AuAl2 (Fm-3m), Li on Au's site by r²SCAN (remark: not checked against measurements) -> solution energy (against bulk Li and bulk Au) 2.53 eV
Mo3Si (Pm-3n), La on Si's site by RPBE on r2SCAN geometries (remark: not checked against measurements) -> solution energy (against bulk La and bulk Si) 6.22 eV
HfB2 (P6/mmm), interstitial C, most stable site, C next to 2 B, C taken from CH4 with release of H2 by r2SCAN+rVV10 on rescaled r2SCAN geometries (remark: not checked against measurements) -> solution energy (without zero-point energy) 6.57 eV, solution energy (with zero-point energy from r2SCAN) 6.06 eV
K atom dissolved interstitially in amorphous Ta3N5, q = +1, midgap Fermi level, mean over the most stable site in each supercell by HSE06 on r2SCAN geometries (remark: not checked against measurements; a learned potential made the glass; the glass settled further in some cells) -> solution energy (against a free K atom) -2.91 eV
Hf (P6_3/mmc), Si interstitial defect by PBEsol on r2SCAN geometries (remark: not checked against measurements) -> solution energy (against bulk Si) 0.86 eV
Mg atom dissolved interstitially in amorphous Ru72B28, seeded in the largest open-volume sites and relaxed, site-averaged by PBEsol on r2SCAN geometries (remark: not checked against measurements; a learned potential made the glass) -> solution energy (against bulk Mg) 0.83 eV
IrAl (Pm-3m), Br trapped at a vacancy of Al, Br coordinated by 8 Ir and 6 Al, vacancy formation energy included, Br from HBr releasing H2, removed Al referenced to elemental Al by RPBE on rescaled r2SCAN geometries (remark: not checked against measurements; the real crystal is probably full of vacancies, unlike this ideal one) -> solution energy (without zero-point energy) 6.86 eV, solution energy (with zero-point energy from r2SCAN) 6.86 eV
Ta2N (P-31m), Cd dopant on a Ta site, element-rich limits at μi = μi(pure element) or where a vacancy formation energy reaches zero, other compounds neglected by r²SCAN (remark: not checked against measurements) -> solution energy (Ta-rich, Cd from bulk Cd) 3.30 eV, solution energy (N-rich, Cd from bulk Cd) 1.76 eV
a-SiOₓ, x = 1.75, with a single Ir interstitial, q = +1, midgap Fermi level, mean over the most stable site in each supercell by DD-PBE0 on r2SCAN geometries (remark: not checked against measurements; the glass is a bond-switching model) -> solution energy (against a free Ir atom) -2.98 eV
additional Sr atom in porous low-k organosilicate (SiCOH) containing two CH3 groups for every three Si, q = +1, midgap Fermi level, mean over the most stable site in each supercell by r²SCAN (remark: not checked against measurements; the glass is a bond-switching model) -> solution energy (against bulk Sr) -0.39 eV, solution energy (against a free Sr atom) -2.22 eV
IrSi (Pnma), K dopant on an Ir site, element-rich limits at μi = μi(pure element) or where a vacancy formation energy reaches zero, other compounds neglected by RPBE on r2SCAN geometries (remark: not checked against measurements) -> solution energy (Ir-rich, K from bulk K) 5.47 eV, solution energy (Si-rich, K from bulk K) 4.15 eV
RhSi (Pnma), C trapped at a vacancy of Si, 5 Rh around C, vacancy creation plus C insertion, diamond and elemental Si reservoirs by PBEsol on rescaled r2SCAN geometries (remark: not checked against measurements) -> solution energy (without zero-point energy) 4.29 eV
amorphous phase of Nb2O5, one N2 molecule, site of lowest insertion energy in one supercell, nearest atom of the unperturbed glass 1.13 Å from its center, tightest contact N–O 2.66 Å by PBE0-D3(BJ) on r2SCAN+rVV10 geometries (remark: not checked against measurements; a learned potential made the glass; bonds of the glass change; the energy may include a settling of the glass) -> solution energy (from the free gas, negative if bound) -0.74 eV
Ge atom dissolved interstitially in amorphous La2O3, q = +3, midgap Fermi level, mean over the most stable site in each supercell by DD-PBE0 on r2SCAN geometries (remark: not checked against measurements; a learned potential made the glass; an electronic state is unsure; the glass settled further in some cells; this method may prefer other sites) -> solution energy (against a free Ge atom) -3.74 eV
RhAl (Pm-3m), Sc dopant on a Rh site by r²SCAN (remark: not checked against measurements; may not be converged with the cell's size) -> solution energy (against bulk Sc and bulk Rh) 2.54 eV
IrO2 (P4_2/mnm), Cl trapped at a vacancy of Ir, chlorine absorbed from gaseous Cl2 at a site bordered by 4 O, counting the cost of creating the vacancy by moving one Ir to its elemental phase by RPBE on rescaled r2SCAN geometries (remark: not checked against measurements) -> solution energy (without zero-point energy) 5.20 eV, solution energy (with zero-point energy from r2SCAN) 5.23 eV
an extra Ni atom in densified amorphous SiO2, charge +3, Fermi level at mid-gap, mean over cells' lowest sites by HSE06 on r2SCAN geometries (remark: not checked against measurements; the glass is a bond-switching model; charge or spin leaves the guest in some cells; an electronic state is unsure) -> solution energy (against a free Ni atom) 3.57 eV
Rh atom dissolved interstitially in amorphous Nb2O5, q = -1, midgap Fermi level, mean over the most stable site in each supercell by HSE06 on r2SCAN geometries (remark: not checked against measurements; a learned potential made the glass; the glass settled further in some cells) -> solution energy (against a free Rh atom) -1.18 eV
NbAl3 (I4/mmm), interstitial B, most stable site, B next to 4 Al and 2 Nb, B taken from B2H6 with release of H2 by RPBE on rescaled r2SCAN geometries (remark: not checked against measurements) -> solution energy (without zero-point energy) 1.64 eV, solution energy (with zero-point energy from r2SCAN) 1.34 eV
ordinary-density a-SiO2 constructed with a bond-switching algorithm, one HF molecule, site of lowest insertion energy in one supercell, nearest atom of the unperturbed glass 2.7 Å from its center, tightest contact H–O 1.76 Å by r2SCAN on r2SCAN+rVV10 geometries (remark: not checked against measurements; the glass is a bond-switching model) -> solution energy (from the free gas, negative if bound) -0.39 eV
Nb4N3 (I4/mmm), H trapped at a vacancy of Nb, lowest-energy Nb site, H with 5 Nb neighbours, energy includes V_Nb formation, referenced to gaseous H2 and elemental Nb by r2SCAN+rVV10 on rescaled r2SCAN geometries (remark: not checked against measurements) -> solution energy (without zero-point energy) 1.14 eV, solution energy (with zero-point energy from r2SCAN) 1.15 eV
an extra Ir atom in amorphous Y2O3, charge +2, Fermi level at mid-gap, mean over cells' lowest sites by PBEsol on r2SCAN geometries (remark: not checked against measurements; a learned potential made the glass; the glass settled further in some cells) -> solution energy (against bulk Ir) 2.06 eV, solution energy (against a free Ir atom) -6.32 eV
Al (Fm-3m), Ni on Al's site by optB86b-vdW on r2SCAN geometries (remark: not checked against measurements) -> solution energy (against bulk Ni) -0.85 eV
Ir atom dissolved interstitially in amorphous La2Hf2O7, q = +1, midgap Fermi level, mean over the most stable site in each supercell by r²SCAN (remark: not checked against measurements; a learned potential made the glass) -> solution energy (against bulk Ir) 2.62 eV, solution energy (against a free Ir atom) -4.48 eV